We ran rVV10 on C2N2Se3 (Pnma) (1 GPa) (remark: doubtful) and found that its hole effective mass (harmonic mean over directions) is 1.097 m0.

We ran PBEsol on 4H-GeC (-1.5% axial strain in the [0001] direction) and found that its hole effective mass (harmonic mean over directions) is 0.414 m0, its total energy per atom referenced to zero strain is 3.978 meV atom⁻¹ and its uniaxial normal stress (compression negative) is -6.950 GPa.